At the revPBE level, LiNaS2 (space group #156) shows a volume of 21.0 Å³/atom.